DFT results

When Hf2ON2 in Cc is calculated with DFT (r2SCAN), the 5d orbital population per Hf atom (occupied states) is 1.9, the centre of gravity of the occupied Hf 5d states with respect to the top of the valence band is -3.19 eV, the 2p orbital population per O atom (occupied states) is 5.0, the centre of gravity of the occupied O 2p states with respect to the top of the valence band is -3.85 eV, the 2p orbital population per N atom (occupied states) is 4.2 and the centre of gravity of the occupied N 2p states with respect to the top of the valence band is -2.01 eV.
When Y2InCl7 in Pnma is calculated with r²SCAN+rVV10, the closest Y–Cl contact distance is 2.68 Å and the closest In–Cl contact distance is 3.30 Å.
We ran r²SCAN+rVV10 on RbTaOBr4 in C2 and found that its mean Bader basin volume V_Bader of Rb is 26.3 Å³, its mean Bader basin volume V_Bader of Ta is 11.2 Å³, its mean Bader basin volume V_Bader of O is 14.8 Å³ and its mean Bader basin volume V_Bader of Br is 35.5 Å³.
We ran r²SCAN+U+rVV10 on HgCrSbCl6 in P312 and found that its 5p orbital population per Sb atom (occupied states) is 1.9, its 3p orbital population per Cl atom (occupied states) is 5.4 and its centre of gravity of the occupied Cl 3p states with respect to the top of the valence band is -3.30 eV.